First-principles data

formula; space group; method; remark; lowest optical phonon at the zone centre (negative if imaginary) [cm⁻¹]
PbHg2S3; Cc; r²SCAN; doubtful: the cell's symmetry or starting geometry may have kept it from a lower structure; 12.40
YCoH6; R-3m; vdW-DF2; -; 76.29
MgHgSeTe; P3m1; PET-OMat-S (machine-learned potential); -; 19.61
Ir2CuGa; Fm-3m; PET-OMat-S (machine-learned potential); -; 113.3